Simulation summary

With r2SCAN with semicore states, we obtain for an O atom (bonded to 3 Ga and 1 Zn at 1.93 to 2.29 Å) in amorphous InGaZnO₄ cooled from the melt at 3 K/ps (non-defective cell, melt-quench realization 4) (remark: such values missed their lab check; a learned potential made the glass; the sign means little, as η is near 1) a ¹⁷O quadrupolar coupling constant C_Q of -2.77 MHz.

Calculations on an O atom (bonded to 1 In and 2 Zn at 1.87 to 2.03 Å) in In-Zn-O in the amorphous phase (In:Zn at. ratio 1:3) (non-defective cell, melt-quench realization 3) with r2SCAN with semicore states (remark: such values missed their lab check; a learned potential made the glass) yield a ¹⁷O quadrupolar coupling constant C_Q of 3.57 MHz.

Calculations on an O atom (bonded to 3 In; to 4 In without the defect; 2.65 Å from the defect) at an O vacancy holding one H (charge +1; as H on metal; the missing O was bonded to 1 In, 1 Ga and 1 Zn; nearest metals Ga at 1.8 Å, Zn at 2.0 Å, In at 2.5 Å, Zn at 3.3 Å and In at 3.8 Å) in amorphous 5:1:6 indium-gallium-zinc oxide with DFT-r2SCAN (remark: such values missed their lab check; a learned potential made the glass) yield a ¹⁷O quadrupolar coupling constant C_Q of 5.05 MHz and an asymmetry ηQ of the quadrupole coupling tensor of 0.46.

With DFT-r2SCAN, we obtain for an O atom (of a hydroxyl; neighbours In at 2.12 Å (which has 6 O), In at 2.20 Å (5 O), Zn at 2.27 Å (5 O); H at 0.987 Å; 0.99 Å from the defect) at interstitial H (charge -1; as a hydroxyl; nearest metals Zn at 2.6 Å, In at 2.7 Å, In at 2.7 Å, In at 2.8 Å and Zn at 3.0 Å) in amorphous 2:1:2 indium-gallium-zinc oxide (remark: such values missed their lab check; a learned potential made the glass; metals trap two of the electrons, and in HSE06 such forms are almost never as stable as charge +1; includes a lasting rearrangement of the glass) a ¹⁷O quadrupolar coupling constant C_Q of -5.45 MHz and an asymmetry ηQ of the quadrupole coupling tensor of 0.66.

With HSE06 on r2SCAN geometries, we obtain for an O atom (bonded to 3 In and 1 Ga at 2.00 to 2.18 Å) in In-Ga-O in the amorphous phase (In:Ga at. ratio 3:1) (non-defective cell, melt-quench realization 1) (remark: such values missed their lab check; a learned potential made the glass) a ¹⁷O quadrupolar coupling constant C_Q of -1.66 MHz.

With DFT-r2SCAN, we obtain for an O atom (bonded to 1 In and 2 Ga at 1.85 to 2.21 Å) in amorphous 4:2:3 indium-gallium-zinc oxide (non-defective cell, melt-quench realization 2) (remark: such values missed their lab check; a learned potential made the glass) a ¹⁷O quadrupolar coupling constant C_Q of 4.72 MHz and an asymmetry ηQ of the quadrupole coupling tensor of 0.47.

With DFT-r2SCAN, we obtain for an O atom (bonded to 2 In and 2 Zn; 3.40 Å from the defect) at an O vacancy holding two H (charge +2; as one H on metal and a hydroxyl; the missing O was bonded to 2 In, 1 Ga and 1 Zn; nearest metals In at 2.1 Å, Zn at 2.2 Å, In at 2.2 Å, Ga at 2.4 Å and Ga at 3.7 Å) in amorphous In-Ga-Zn oxide (In:Ga:Zn = 10:1:1) (remark: such values missed their lab check; a learned potential made the glass) a ¹⁷O quadrupolar coupling constant C_Q of 3.26 MHz and an asymmetry ηQ of the quadrupole coupling tensor of 0.69.

With DFT-r2SCAN, we obtain for an O atom (bonded to 1 In, 1 Ga and 2 Zn; 3.48 Å from the defect) at interstitial H (charge -1; as a hydroxyl; nearest metals Zn at 2.5 Å, Zn at 2.5 Å, Zn at 2.5 Å, Zn at 2.6 Å and Zn at 3.1 Å) in amorphous 1:1:4 indium-gallium-zinc oxide (remark: such values missed their lab check; a learned potential made the glass; metals trap two of the electrons, and in HSE06 such forms are almost never as stable as charge +1) a ¹⁷O quadrupolar coupling constant C_Q of 2.00 MHz and an asymmetry ηQ of the quadrupole coupling tensor of 0.85.

Calculations on an O atom (bonded to 1 Ga and 3 Zn; 3.29 Å from the defect) at an O vacancy holding one H (charge +1; as H on metal; the missing O was bonded to 1 Ga and 3 Zn; nearest metals Zn at 1.7 Å, Zn at 1.9 Å, Zn at 2.2 Å, Ga at 2.9 Å and Zn at 2.9 Å) in amorphous 1:3:6 indium-gallium-zinc oxide with DFT-r2SCAN (remark: such values missed their lab check; a learned potential made the glass) yield a ¹⁷O quadrupolar coupling constant C_Q of -4.19 MHz and an asymmetry ηQ of the quadrupole coupling tensor of 0.61.

With HSE06 on r2SCAN geometries, we obtain for an O atom (bonded to 3 In; 1.78 Å from the defect) at interstitial H (charge -1; as a hydroxyl; nearest metals Zn at 2.3 Å, Zn at 2.6 Å, Zn at 2.6 Å, In at 2.7 Å and Ga at 3.0 Å) in amorphous 5:1:3 indium-gallium-zinc oxide (remark: such values missed their lab check; a learned potential made the glass; it may ionize in a larger cell; metals trap two of the electrons, and in HSE06 such forms are almost never as stable as charge +1; the sign means little, as η is near 1) a ¹⁷O quadrupolar coupling constant C_Q of 4.03 MHz.

With DFT-r2SCAN, we obtain for an O atom (bonded to 1 In, 1 Ga and 1 Zn; 3.21 Å from the defect) at interstitial H (charge -1; as H on metal; nearest metals In at 1.8 Å, Zn at 2.2 Å, Zn at 2.9 Å, Zn at 2.9 Å and Ga at 3.1 Å) in amorphous 1:3:2 indium-gallium-zinc oxide (remark: such values missed their lab check; a learned potential made the glass; usually not the lowest form at this charge; includes a lasting rearrangement of the glass) a ¹⁷O quadrupolar coupling constant C_Q of 5.34 MHz and an asymmetry ηQ of the quadrupole coupling tensor of 0.14.

With DFT-r2SCAN, we obtain for an O atom (bonded to 3 In, 1 Ga and 1 Zn; to 2 In, 1 Ga and 1 Zn without the defect; 2.77 Å from the defect) at an O vacancy holding one H (charge -1; as H on metal; the missing O was bonded to 3 In; nearest metals In at 1.5 Å, In at 2.2 Å, Ga at 2.5 Å, In at 2.7 Å and In at 3.5 Å) in amorphous 3:1:2 indium-gallium-zinc oxide (remark: such values missed their lab check; a learned potential made the glass; it may ionize in a larger cell; metals trap two of the electrons, and in HSE06 such forms are almost never as stable as charge +1; includes a lasting rearrangement of the glass) a ¹⁷O quadrupolar coupling constant C_Q of -3.15 MHz and an asymmetry ηQ of the quadrupole coupling tensor of 0.60.